Calculated properties

Within rVV10, BaBi2O4 (C2/m) (+1.2% biaxial strain in the (100) plane) is found to have a total energy per atom referenced to zero strain of 1.227 meV/atom and an avg. in-plane stress (+ = tension) of 0.823 GPa. 4H-SiC (P63mc) (+1.5% shear strain between [0001] and [1-100]) was studied in PET-OMat-S (machine-learned potential), where its total energy per atom referenced to zero strain equals 1.136 meV/atom and its tangential stress equals 2.331 GPa. Within PET-OMAD-S+D3(BJ) (machine-learned potential), Zr3SeS5 (R3) (+0.5% biaxial strain in the (0001) plane) is found to have a total energy per atom referenced to zero strain of 0.506 meV/atom and an avg. in-plane stress (+ = tension) of 0.762 GPa. Within PET-MAD-S 1.6 (machine-learned potential), Ti2TaMoNb2C6 (C2) (-1% biaxial strain in the (001) plane) is found to have a total energy per atom referenced to zero strain of 2.907 meV/atom and an avg. in-plane stress (+ = tension) of -4.483 GPa. Within PBEsol, CuNbO3 (C2/m) (+2.4% biaxial strain in the (001) plane, other dimensions held) is found to have a total energy per atom referenced to zero strain of 6.065 meV/atom and an avg. in-plane stress (+ = tension) of 3.059 GPa. Cd4Hg2STe5 (P3m1) (-1% biaxial strain in the (0001) plane) was studied in r²SCAN, where its total energy per atom referenced to zero strain equals 1.448 meV/atom and its avg. in-plane stress (+ = tension) equals -0.718 GPa. O1 S1 Zn2 (I-42d) ((100) in-plane biaxial strain of -1.2%) was studied in MACE-MPA-0 (machine-learned potential), where its total energy per atom referenced to zero strain equals 1.294 meV/atom and its avg. in-plane stress (+ = tension) equals -1.110 GPa. L12 PtNi3 (Pm-3m) ((110) in-plane biaxial strain of -2%) was studied in LDA (remark: doubtful), where its total energy per atom referenced to zero strain equals 12.79 meV/atom and its avg. in-plane stress (+ = tension) equals -9.172 GPa. Within r²SCAN, Cd1 Ge1 N2 (I-42d) ((001) in-plane biaxial strain of +1.6%) is found to have a total energy per atom referenced to zero strain of 3.202 meV/atom and an avg. in-plane stress (+ = tension) of 2.503 GPa. zincblende BP (uniaxially strained by +1% along [110]) was studied in PBEsol, where its total energy per atom referenced to zero strain equals 1.308 meV/atom and its σ (uniaxial, tension positive) equals 3.722 GPa. Within SevenNet-l3i5 (machine-learned potential), PbCl2 (P21/m) (+1.5% biaxial strain in the (100) plane, other dimensions held) is found to have a total energy per atom referenced to zero strain of 2.046 meV/atom and an avg. in-plane stress (+ = tension) of 0.680 GPa. Within r²SCAN, O2 Te1 (Fdd2) ([100]–[010] shear strain: +3%) is found to have a total energy per atom referenced to zero strain of 4.907 meV/atom and a tangential stress of 3.311 GPa. Al2 As1 In1 P2 (P3m1) ((10-10) in-plane biaxial strain of +3%) was studied in r²SCAN, where its total energy per atom referenced to zero strain equals 19.24 meV/atom and its avg. in-plane stress (+ = tension) equals 4.359 GPa. Hf1 Zr2 (P6/mmm) ((0001) in-plane biaxial strain of -1%) was studied in SevenNet-l3i5 (machine-learned potential), where its total energy per atom referenced to zero strain equals 3.063 meV/atom and its avg. in-plane stress (+ = tension) equals -2.177 GPa. Within r²SCAN+SOC, TaNb5S6 (P-31m) (+2% biaxial strain in the (0001) plane) (remark: doubtful) is found to have a total energy per atom referenced to zero strain of 10.90 meV/atom. Within PBEsol, Al1 As2 B1 (P-4m2) ((001) in-plane biaxial strain of +0.5%) is found to have a total energy per atom referenced to zero strain of 0.468 meV/atom and an avg. in-plane stress (+ = tension) of 0.841 GPa.